1. La2Si3 [Cmcm, no. 63]: r²SCAN net spin moment 0.04 Bohr magnetons per atom
2. AlCo3Y2Ge4 [P-4m2, no. 115]: r²SCAN net spin moment 0.13 Bohr magnetons per atom
3. VI2 [R-3m]: r2SCAN+U+rVV10 net spin moment 0.00 Bohr magnetons per atom
4. ReBr5 [P-1, no. 2]: r2SCAN+rVV10 net spin moment 0.33 Bohr magnetons per atom